Computed values

crystal; space group; functional; remark; formation energy [eV atom⁻¹]; experimental value
monoclinic ZnMoO₄ (zinc molybdate); P2₁/c; PBEsol; -; -1.82; ZnMoO4 (P-1): formation enthalpy = -1139.7 kJ/mol, or -1.9687 eV/atom
hexagonal ScAuSn; P6₃mc; HSE06; doubtful: it includes the strain energy of another functional's geometry; -0.77; -
tetragonal MnCo₃Ga₄; P4/mmm; SCAN+rVV10; -; -0.23; -
monoclinic ZrTa₅Al₃C₃; Cm; rev-vdW-DF2; doubtful: it includes the strain energy of another functional's geometry; -0.59; -
hexagonal WTaRh₆; P6̄m2; PBEsol; -; -0.46; -
rhombohedral BaAgZnIn; R3m; optB88-vdW; -; -0.28; -
monoclinic VRh; P2/m; r2SCAN; -; -0.43; -
orthorhombic Ca₃MnCuO₅; Imm2; AM05; -; -2.26; -
monoclinic AgSn₂Bi₃; Cc; PET-OMat-S (machine-learned potential); -; 0.15; -
ScPd2Zn; P4/mmm; HSE06; -; -0.86; -
tetragonal Y₃PdCu₂; P4/mmm; r²SCAN+D3(BJ)+SOC; -; -0.44; -
orthorhombic Ca₂AgZn₂; Immm; r2SCAN; -; -0.28; -